Simulation summary

Calculations on tetragonal Nb₃MoRu₂ in P4/mmm with PET-OMat-S (machine-learned potential) yield a lowest zone-center optical phonon frequency (negative if imaginary) of 86.04 cm-1.

With DFT-PBEsol, we obtain for tetragonal Ir₂Zn₂B in P4/mbm a lowest zone-center optical phonon frequency (negative if imaginary) of 48.74 cm-1.

Calculations on monoclinic FeIr₄Rh₃ in C2/m with PET-OMat-S (machine-learned potential) yield a lowest zone-center optical phonon frequency (negative if imaginary) of 79.64 cm-1.

Calculations on WTi3Mo2C6 in C2/m with SevenNet-0 (machine-learned potential) yield a lowest zone-center optical phonon frequency (negative if imaginary) of 56.13 cm-1.

Calculations on tetragonal Y₅PtSe₄ in I4/mmm with DFT-PBEsol yield a lowest zone-center optical phonon frequency (negative if imaginary) of 41.17 cm-1.

With DFT-PBEsol, we obtain for hexagonal ScTi₂Zn₆ in P6/mmm a lowest zone-center optical phonon frequency (negative if imaginary) of 95.82 cm-1.

With PET-OMat-S (machine-learned potential), we obtain for tetragonal NiCu₂Zn₃ in P4/mmm a lowest zone-center optical phonon frequency (negative if imaginary) of 87.96 cm-1.

Calculations on monoclinic RbGaP in C2/m with DFT-PBEsol yield a lowest zone-center optical phonon frequency (negative if imaginary) of 65.35 cm-1.